Calculated properties

Within r2SCAN ΔSCF on r2SCAN+rVV10 geometries, a surface O atom (bonded to Si, and to Si of the adsorbate; 0.4 Å below the adsorbate-free surface's top heavy atom) beside reacted SiH4 (split into SiH3 (on O) and H (on Si)) on dried amorphous SiO2, with strained, exposed Si and 1.4 free OH per nm² (coverage 0.69 per nm²) (remark: its lab check passed, but had no case like this; one small patch, and a learned potential made the glass; the surface is metastable, as it has a lower form; other products may be lower) is found to have an O 1s BE (vs. E_vac of the adsorbate-free surface, one-point calibration to experiment) of 538.26 eV, an O 1s binding energy shift relative to the substrate peak of 0.09 eV, an O 1s CLS in the initial-state approximation, relative to the substrate peak of 0.20 eV and a final-state contribution to the O 1s core-level shift relative to the substrate peak of -0.11 eV.